DFT results

Calculations on oxygen vacancy (V_O) close to the interface between amorphous HfO₂ and amorphous InGaZnO₄ (site with 1 Ga, 2 In and 1 Zn neighbors in amorphous InGaZnO₄, 2.4 Å away from interface 1) with TASK (remark: one site in one model; one charge is only metastable; the glass itself may hold the carrier; includes a wider rearrangement of the stack; not converged with the cell's size; a lower structure may be missing; the same calculation in HSE06 missed its lab check) yield a trap energy E_T − E_V for the +2/+1 transition, with respect to the a-InGaZnO₄ valence band of 2.65 eV.